Computed values

When Ag2Bi2ZrO4Se2 (I4/mmm) (+1.5% biaxial strain in the (001) plane, other dimensions held) is calculated with r2SCAN meta-GGA, the mean nearest-neighbour distance is 2.479 Å, the smallest first-neighbour distance of oxygen is 2.305 Å and the distance from oxygen to the furthest atom in its first coordination sphere is 2.750 Å.